{"formula": "a-InGaZnO4 (low density, 5.24 g/cc)", "case": "O atom (bonded to 1 In, 1 Ga and 1 Zn at 1.87 to 2.04 Å), defect-free, melt-quenched sample 3", "xc": "LAK on r²SCAN geometries", "remark": "such values missed their lab check; a learned potential made the glass", "¹⁷O quadrupole coupling C_Q (eQV_zz/h) [MHz]": 4.83}